* Ac2O2(CN2) (space group P-3m1, #164): r2SCAN shifted to the HSE06 gap RI at 589 nm (polarization ⊥ c) 1.85, refractive index at 589 nm for light polarized along c 2.15
* C9H12N2O7S (space group P-1): r2SCAN+rVV10 shifted to the HSE06 gap refractive index at 589 nm for light polarized at 51° to b 1.52, n(589 nm) at 38° from the a axis 1.82, refractive index at 589 nm at 49° to the c axis 1.87
* Rb2Zn2TeO6 (space group C2/m, #12): r2SCAN shifted to the HSE06 gap refractive index at 589 nm normal to the ab plane 1.77, refractive index at 589 nm for light polarized along a 1.82, refractive index nb at 589 nm 1.83
* C22H24Cd2N10O12S2 (space group P-1, #2): r2SCAN+rVV10 shifted to the HSE06 gap refractive index at 589 nm at 43° to the c axis 1.66, n(589 nm) at 20° from the a axis 1.77, refractive index at 589 nm for light polarized at 44° to b 1.81